## Al (space group Fm-3m), uniaxial tension along [111] superimposed on a constant hydrostatic pressure of 4 GPa, other stress components relaxed, stress and strain relative to the hydrostatic state
PBEsol results
remark: past the first instability in r2SCAN
true stress at 32.5% tensile strain: 15.7 GPa
true stress at 35% tensile strain: 15.8 GPa
true stress at 37.5% tensile strain: 15.7 GPa
true stress at 40% tensile strain: 15.6 GPa
true stress at 42.5% tensile strain: 15.4 GPa

## *SiF3N(CH3)2 → *SiF2N(CH3)2 + *F on t-MoSi2(112) (tetragonal phase, Si-terminated)
rev-vdW-DF2 results
breaking Si-F bond distance at the TS: 1.88 Å
transition-state imaginary-mode wavenumber with immobile slab atoms, sign dropped: 93 cm^-1
net Bader charge of the adsorbate at the transition state: -0.90 e
ΔZPE‡ (forward): -0.03 eV

## reaction WCl2(NH2)(g) + e⁻ → WCl(NH2)⁺(g) + Cl(g) + 2e⁻
B2GP-PLYP-D3(BJ)//ωB97X-D3(BJ) results
remark: not checked against measurements
0 K thermochemical threshold energy: 11.89 eV

## fluorinated silicate glass (SiOF) containing 7 at.% F (Si36F8O68 cell), reaction Si-O + H2O → Si-OH + H-O of one molecule with one Si-O bond, at the TS for cleavage of one typical Si–O bond (length 1.63 Å, Si–O–Si angle 130°, Si center bound to 4 O, departing O to 2 Si)
r²SCAN+rVV10 results
remark: the glass is a bond-switching model
imaginary frequency (rest of the glass fixed): 739 cm^-1
separation between the Si under attack and the departing O: 1.92 Å
Si···O separation of the attacked centre and the guest molecule's O: 1.80 Å
internuclear distance r from the transferred H to the O of the attacking molecule: 1.17 Å
distance of the transferred hydrogen atom from the leaving oxygen atom: 1.23 Å

## surface-fluorinated β-Ga2O3(010), 11.6 F nm⁻², ligand transfer F* + HCOOH → HCOO* + HF, which hands HCOO to a top Ga atom (originally bonded to 3 F and 2 O), periodic surface cell, 1.37 nm² in area
HSE06-D3(BJ)//r²SCAN+rVV10 results
remark: not checked against measurements; the product has a lower form; the surface is metastable, as it has a lower form
energy of the separated products relative to the separated reactants: -0.71 eV
desorption energy of the product molecule: 0.76 eV

## WC (space group P-6m2), V_C–H complex
r²SCAN+rVV10 on rescaled r²SCAN geometries results
remark: not checked against measurements
log10 of the vacancy concentration per host atom required to trap 50% of the H at 100 °C: -6.3
log10 of the vacancy concentration per host atom required to trap 50% of the H at 400 °C: -3.8
log10 of the vacancy concentration per host atom required to trap 50% of the H at 800 °C: -2.8

## one niobium atom on free-standing graphene with a double vacancy whose 4 edge atoms are replaced by oxygen
r²SCAN+rVV10 results
remark: not checked against measurements; a trap on the path costs more to leave; leaving the opening costs more
penetration barrier through the sheet from the landing site: 0.28 eV

## the reaction Ru(C6H6)(chd)(g) + 3 [AlH(CH3)2]2(g) → RuAl6(s) + 2 C6H6(g) + 1/2 H2(g) + 5 CH3(g) + 7 CH4(g), chd: 1,3-cyclohexadiene
optB88-vdW//rev-vdW-DF2 results
remark: this method missed its lab check, putting depositions too far uphill
E_elec(products) − E_elec(reactants): 3.59 eV
ΔG_rxn (200 °C, each gas at 1 bar): -2.73 eV
ΔG_rxn (300 °C, each gas at 1 bar): -3.98 eV
ΔG_rxn (400 °C, each gas at 1 bar): -5.21 eV

## gaseous AlH2(NMe2), name: (dimethylamido)dihydridoaluminium
binary-encounter-Bethe (BEB) theory on Hartree-Fock orbitals with an ωB97M-V threshold results
remark: not checked against measurements
total electron-impact ionization cross section at 10 eV: 0.255 Å²
total electron-impact ionization cross section at 12 eV: 0.665 Å²
total electron-impact ionization cross section at 15 eV: 1.84 Å²
total electron-impact ionization cross section at 20 eV: 4.50 Å²
total electron-impact ionization cross section at 30 eV: 8.26 Å²
total electron-impact ionization cross section at 50 eV: 11.1 Å²

## amorphous indium gallium zinc oxide with an atomic ratio of In:Ga:Zn = 10:1:1, In atom (with a share of the trapped electrons; neighbours O at 2.07, 2.17 and 2.32 Å; nearest metal Zn at 2.65 Å; 2.45 Å from the defect) at interstitial H (charge -1; as a hydroxyl; nearest metals In at 2.4 Å, In at 2.5 Å, In at 2.6 Å, In at 2.9 Å and In at 3.1 Å)
r2SCAN results
remark: not checked against measurements; a learned potential made the glass; it may ionize in a larger cell; metals trap two of the electrons, and in HSE06 such forms are almost never as stable as charge +1; without the cell's charged background, about 0.2 eV higher per unit of positive charge; with the core hole its sign may differ
initial-state In 1s core-level binding energy shift relative to the In average in the defect-free film: 0.31 eV
In 1s binding energy shift in the initial-state approximation, relative to the same atom without the defect: 0.12 eV

## InGaZnO4 with an amorphous structure, Zn atom (bonded to 4 O; 2.74 Å from the defect) at an O vacancy (charge +2; the missing O was bonded to 1 In and 3 Zn; nearest metals Zn at 2.0 Å, In at 2.2 Å, Zn at 2.4 Å, Zn at 2.7 Å and Zn at 3.3 Å)
r2SCAN results
remark: not checked against measurements; a learned potential made the glass; includes a lasting rearrangement of the glass; without the cell's charged background, about 0.2 eV higher per unit of positive charge; with the core hole its sign may differ
initial-state Zn 1s core-level binding energy shift relative to the Zn average in the defect-free film: 0.12 eV
Zn 1s binding energy shift in the initial-state approximation, relative to the same atom without the defect: 0.00 eV

## *SiCl3N(CH3)2 → *SiCl2N(CH3)2 + *Cl on t-WSi2(112) (tetragonal phase, Si-terminated)
harmonic transition-state theory on RPBE//rev-vdW-DF2 results
remark: the reactant is unbound in this method, so this means little
lg(k_fwd/s⁻¹) at 200 °C: 4.0
lg(k_fwd/s⁻¹) at 300 °C: 5.5
lg(k_fwd/s⁻¹) at 400 °C: 6.5

## the reaction SiH2Cl2* → SiHCl2* + H* on Si-terminated CoSi2(111) precovered with 16.1 Si per nm², 1.12 nm² cell
rev-vdW-DF2 results
breaking Si-H bond distance at the TS: 1.76 Å
transition-state imaginary-mode wavenumber with immobile slab atoms, sign dropped: 397 cm^-1
net Bader charge of the adsorbate at the transition state: -0.35 e
ΔZPE‡ (forward): -0.11 eV

## a free-standing (001) film of 6 cation layers cut from tetragonal (P42/nmc) Hf0.5Zr0.5O2, indexed on a 3.6 × 3.6 × 5.2 Å cell, Hf and Zr in alternate planes, with 1 × (3 O replaced by 2 N) on each face per 26 Å² cell
r²SCAN+rVV10 results
remark: not checked against measurements; the film left that phase as it relaxed, and what it became depends on the search; the k-mesh can miss a band edge
IP (average of both sides): 6.97 eV
mean of the top- and bottom-surface EAs: 3.61 eV
computed bandgap energy (counting any surface states): 3.36 eV

## Mo((CH3)3CN)2(N(CH3)2)2 adsorbed on Si-terminated Mo3Si(110)
rev-vdW-DF2 results
ΔZPE_ads: 0.12 eV
total net Bader charge summed over the adsorbate atoms: -1.29 e
ΔΦ_ads at an area of 2.03 nm² per adsorbate: -0.79 eV
top harmonic vibrational frequency of the adsorbed species: 3108 cm^-1

## monoclinic (P21/c) Hf0.5Zr0.5O2 with Gd on 6.25% of the cation sites and compensating vacancies on 1.56% of the O sites, clamped to the polar phase's (001) plane at -3% biaxial strain, in its own lowest orientation, one quasi-random Hf15Zr15Gd2O63 cell
r2SCAN results
remark: not checked against measurements
εr^S (static, mean): 17.7
static permittivity normal to the film at fixed strain, with its long axis along the film's normal and its twofold axis in the film's plane: 15.5
orientationally averaged ε∞: 4.66
smallest principal component of the clamped static dielectric tensor: 15.2
middle eigenvalue of the static dielectric tensor at fixed strain: 18.4
highest principal static relative permittivity at constant strain: 19.6

## H at the Σ7 (321)[-111] symmetric tilt grain boundary in bcc Mo, area per solute atom of 0.93 nm²
PBEsol results
remark: the same calculation in r2SCAN missed its lab check
impurity segregation energy at the preferred site with respect to an interstitial position in bulk Mo (negative = exothermic): -0.82 eV

## the aqueous conversion of [CuBr(H2O)4]⁺ (square pyramidal, doublet) to [CuBr(H2O)5]⁺ (octahedral, doublet), balanced by liquid water
PBE0-D3(BJ)/SMD//B3LYP-D4 with no outer waters results
remark: not checked against measurements
change in standard Gibbs free energy at 25 °C: 7.8 kJ/mol

## AlMe2(OiPr) adsorbed on bare NiAl(110), coverage 1.08 per nm², intact
vdW-DF2 results
shortest O_ads–Al_surf bond distance: 1.88 Å

## beta-Si3N4 (space group P63/m), Si on N's site next to interstitial H, charge +1, spin 1/2, on the N site with 3 Si at a mean 1.74 Å, about Cs symmetry, nucleus: Si with 4 N at 1.70 to 1.83 Å, 4.62 Å from the atom with the most spin
r²SCAN on HSE06 geometries results
remark: this charge is never the stable one; the isotropic part lacks core polarization
isotropic HFCC of ²⁹Si: -22.9 MHz
anisotropic part b of the silicon-29 hyperfine interaction (where A∥ = a + 2b): -1.74 MHz

## the gas-phase reaction PdCp(allyl) + H2 → Pd(allyl)H + CpH
ωB97M-V//PBE0-D3(BJ) results
remark: not checked against measurements; the saddle lies below the separated products; oxidative addition wasn't searched
ΔH‡ (298 K), one step, relative to separated reactants: 106.5 kJ/mol
one-step Gibbs free energy barrier at 298 K and 1 bar relative to the separated reactants: 140 kJ/mol
one-step Gibbs free energy barrier at 500 K and 1 bar relative to the separated reactants: 165 kJ/mol
one-step Gibbs free energy barrier at 700 K and 1 bar relative to the separated reactants: 190 kJ/mol

## gaseous GeCl2(OH2), name: aquadichlorogermanium
ωB97M-V//ωB97X-D3(BJ) results
Cl 3p AO contribution to the ionized MO (vertical ionization): 50 %
Ge 4s AO contribution to the ionized MO (vertical ionization): 27 %
Ge 4p AO contribution to the ionized MO (vertical ionization): 20 %
RMS radius of the orbital vacated by vertical ionization: 2.0 Å

## amorphous In-Ga-Zn oxide (In:Ga:Zn = 1:2:1), O atom (bonded to 1 In, 1 Ga and 1 Zn; 3.20 Å from the defect) at an O vacancy (charge 0; the missing O was bonded to 3 In; nearest metals In at 1.8 Å, In at 2.0 Å, In at 2.6 Å, Ga at 3.4 Å and Ga at 4.0 Å)
r2SCAN results
remark: not checked against measurements; a learned potential made the glass; includes a lasting rearrangement of the glass; with the core hole its sign may differ
initial-state O 1s core-level binding energy shift relative to the O average in the defect-free film: -0.65 eV
O 1s binding energy shift in the initial-state approximation, relative to the same atom without the defect: -0.05 eV

## TiSi2 (space group Fddd), interstitial Sn
RPBE on r²SCAN geometries results
remark: not checked against measurements; it pushes an atom of Si off its site
solution energy of Sn relative to bulk Sn: 3.60 eV